Computed values

With a collision-limit estimate on PBE0-D3(BJ), we obtain for the gas-phase reaction Ti(CH2Ph)Cl3 → TiCl3 + CH2Ph (remark: not checked against measurements) a log10(k∞,max/s⁻¹) at 200 °C of 0.3, a log10(k∞,max/s⁻¹) at 300 °C of 3.6 and a log10(k∞,max/s⁻¹) at 400 °C of 6.0. With a collision-limit estimate on ωB97M(2)//PBE0-D3(BJ), we obtain for the gas-phase reaction Sn(iPr)(NMe2)3 → Sn(NMe2)3 + iPr (remark: not checked against measurements) a log10(k∞,max/s⁻¹) at 200 °C of -6.2, a log10(k∞,max/s⁻¹) at 300 °C of -1.6 and a log10(k∞,max/s⁻¹) at 400 °C of 1.7. With a collision-limit estimate on r2SCAN-D4//PBE0-D3(BJ), we obtain for the gas-phase reaction InH2(tBu) → InH2 + tBu (remark: not checked against measurements) a log10(k∞,max/s⁻¹) at 200 °C of -2.0, a log10(k∞,max/s⁻¹) at 300 °C of 1.5 and a log10(k∞,max/s⁻¹) at 400 °C of 3.9. Calculations on the gas-phase reaction GaCl3(OH2) → GaCl3 + H2O with a collision-limit estimate on CCSD(T)//PBE0-D3(BJ) (remark: not checked against measurements) yield a log10(k∞,max/s⁻¹) at 200 °C of 8.0, a log10(k∞,max/s⁻¹) at 300 °C of 9.5 and a log10(k∞,max/s⁻¹) at 400 °C of 10.4. Calculations on the gas-phase reaction GeHI3 → GeI3 + H with a collision-limit estimate on ωB97M(2)//PBE0-D3(BJ) (remark: not checked against measurements) yield a log10(k∞,max/s⁻¹) at 200 °C of -16.1, a log10(k∞,max/s⁻¹) at 300 °C of -10.4 and a log10(k∞,max/s⁻¹) at 400 °C of -6.3. With a collision-limit estimate on ωB97M(2)//PBE0-D3(BJ), we obtain for the gas-phase reaction W(NtBu)2(OMe)2 → W(NtBu)2(OMe) + OMe (remark: not checked against measurements) a log10(k∞,max/s⁻¹) at 200 °C of -26.8, a log10(k∞,max/s⁻¹) at 300 °C of -18.6 and a log10(k∞,max/s⁻¹) at 400 °C of -12.9. Calculations on the gas-phase reaction Te(tBu)Cl → TeCl + tBu with a collision-limit estimate on CCSD(T)//PBE0-D3(BJ) (remark: not checked against measurements; spin-orbit coupling is treated only roughly) yield a log10(k∞,max/s⁻¹) at 200 °C of -4.5, a log10(k∞,max/s⁻¹) at 300 °C of -0.4 and a log10(k∞,max/s⁻¹) at 400 °C of 2.4. Calculations on the gas-phase reaction TaF5(SMe2) → TaF5 + Me2S with a collision-limit estimate on PBE0-D3(BJ) (remark: not checked against measurements) yield a log10(k∞,max/s⁻¹) at 200 °C of 7.7, a log10(k∞,max/s⁻¹) at 300 °C of 9.5 and a log10(k∞,max/s⁻¹) at 400 °C of 10.7. With a collision-limit estimate on CCSD(T)//PBE0-D3(BJ), we obtain for the gas-phase reaction Nb(NtBu)(NMe2)3 → Nb(NtBu)(NMe2)2 + NMe2 (remark: not checked against measurements) a log10(k∞,max/s⁻¹) at 200 °C of -18.2, a log10(k∞,max/s⁻¹) at 300 °C of -11.4 and a log10(k∞,max/s⁻¹) at 400 °C of -6.6. Calculations on the gas-phase reaction SnCl2(NMe2)2 → SnCl(NMe2)2 + Cl with a collision-limit estimate on r2SCAN-D4//PBE0-D3(BJ) (remark: not checked against measurements) yield a log10(k∞,max/s⁻¹) at 200 °C of -18.7, a log10(k∞,max/s⁻¹) at 300 °C of -12.3 and a log10(k∞,max/s⁻¹) at 400 °C of -7.8. Calculations on the gas-phase reaction [BeBr2]2 → 2 BeBr2 with a collision-limit estimate on PBE0-D3(BJ) (remark: not checked against measurements) yield a log10(k∞,max/s⁻¹) at 200 °C of 5.0, a log10(k∞,max/s⁻¹) at 300 °C of 7.1 and a log10(k∞,max/s⁻¹) at 400 °C of 8.6. Calculations on the gas-phase reaction Ca(NEt2)2 → Ca(NEt2) + NEt2 with a collision-limit estimate on CCSD(T)//PBE0-D3(BJ) (remark: not checked against measurements) yield a log10(k∞,max/s⁻¹) at 200 °C of -12.7, a log10(k∞,max/s⁻¹) at 300 °C of -7.1 and a log10(k∞,max/s⁻¹) at 400 °C of -3.2. With a collision-limit estimate on ωB97M-V//PBE0-D3(BJ), we obtain for the gas-phase reaction Al(NMe2)2(OH) → Al(NMe2)2 + OH (remark: not checked against measurements) a log10(k∞,max/s⁻¹) at 200 °C of -42.6, a log10(k∞,max/s⁻¹) at 300 °C of -32.1 and a log10(k∞,max/s⁻¹) at 400 °C of -24.7. With a collision-limit estimate on CCSD(T)//PBE0-D3(BJ), we obtain for the gas-phase reaction Zr(tBu)(OMe)3 → Zr(OMe)3 + tBu (remark: not checked against measurements) a log10(k∞,max/s⁻¹) at 200 °C of -7.8, a log10(k∞,max/s⁻¹) at 300 °C of -2.8 and a log10(k∞,max/s⁻¹) at 400 °C of 0.7. Calculations on the gas-phase reaction HfCl2(NMe2)2 → HfCl2(NMe2) + NMe2 with a collision-limit estimate on CCSD(T)//PBE0-D3(BJ) (remark: not checked against measurements) yield a log10(k∞,max/s⁻¹) at 200 °C of -25.3, a log10(k∞,max/s⁻¹) at 300 °C of -17.5 and a log10(k∞,max/s⁻¹) at 400 °C of -12.1. With a collision-limit estimate on PBE0-D3(BJ), we obtain for the gas-phase reaction Ba(acnac)2 → Ba(acnac) + acnac (acnac: 4-methylamino-3-penten-2-onato) (remark: not checked against measurements) a log10(k∞,max/s⁻¹) at 200 °C of -24.7, a log10(k∞,max/s⁻¹) at 300 °C of -16.9 and a log10(k∞,max/s⁻¹) at 400 °C of -11.3. Calculations on the gas-phase reaction [Cd(OMe)2]2 → 2 Cd(OMe)2 with a collision-limit estimate on ωB97M(2)//PBE0-D3(BJ) (remark: not checked against measurements) yield a log10(k∞,max/s⁻¹) at 200 °C of 1.0, a log10(k∞,max/s⁻¹) at 300 °C of 4.0 and a log10(k∞,max/s⁻¹) at 400 °C of 6.2. Calculations on the gas-phase reaction PCl2(NH2) → PCl2 + NH2 with a collision-limit estimate on ωB97M-V//PBE0-D3(BJ) (remark: not checked against measurements) yield a log10(k∞,max/s⁻¹) at 200 °C of -19.9, a log10(k∞,max/s⁻¹) at 300 °C of -13.3 and a log10(k∞,max/s⁻¹) at 400 °C of -8.7. With a collision-limit estimate on ωB97M-V//PBE0-D3(BJ), we obtain for the gas-phase reaction PMe2(NHMe) → PMe2 + NHMe (remark: not checked against measurements) a log10(k∞,max/s⁻¹) at 200 °C of -16.0, a log10(k∞,max/s⁻¹) at 300 °C of -9.9 and a log10(k∞,max/s⁻¹) at 400 °C of -5.6. With a collision-limit estimate on ωB97M-V//PBE0-D3(BJ), we obtain for the gas-phase reaction TiCl4(py) → TiCl4 + pyridine (py: pyridine) (remark: not checked against measurements; at the collision or kT/h limit) a log10(k∞,max/s⁻¹) at 400 °C of 13.1. Calculations on the gas-phase reaction GaHF2 → GaF2 + H with a collision-limit estimate on r2SCAN-D4//PBE0-D3(BJ) (remark: not checked against measurements) yield a log10(k∞,max/s⁻¹) at 200 °C of -19.1, a log10(k∞,max/s⁻¹) at 300 °C of -12.9 and a log10(k∞,max/s⁻¹) at 400 °C of -8.5. With a collision-limit estimate on ωB97M-V//PBE0-D3(BJ), we obtain for the gas-phase reaction MoO(NH2)4 → MoO(NH2)3 + NH2 (remark: not checked against measurements) a log10(k∞,max/s⁻¹) at 200 °C of -2.1, a log10(k∞,max/s⁻¹) at 300 °C of 1.7 and a log10(k∞,max/s⁻¹) at 400 °C of 4.3. With a collision-limit estimate on r2SCAN-D4//PBE0-D3(BJ), we obtain for the gas-phase reaction WCl2(OiPr)4 → WCl(OiPr)4 + Cl (remark: not checked against measurements) a log10(k∞,max/s⁻¹) at 200 °C of -21.9, a log10(k∞,max/s⁻¹) at 300 °C of -15.1 and a log10(k∞,max/s⁻¹) at 400 °C of -10.3. Calculations on the gas-phase reaction BH2(NiPr2) → BH2 + NiPr2 with a collision-limit estimate on PBE0-D3(BJ) (remark: not checked against measurements) yield a log10(k∞,max/s⁻¹) at 200 °C of -39.2, a log10(k∞,max/s⁻¹) at 300 °C of -28.9 and a log10(k∞,max/s⁻¹) at 400 °C of -21.7.